First-principles data

[HISS] Pd3Te2 (R32), (0001) face, 5.3 Å film: calculated band gap Eg = 0.00 eV